Crystal	Space group	Functional	Enthalpy of formation [eV/atom]
CNRuTa	P-6	PET-OMat-S (machine-learned potential)	0.10
Ti3Ta3C4Si2	P3m1	DFT-PBE	-0.77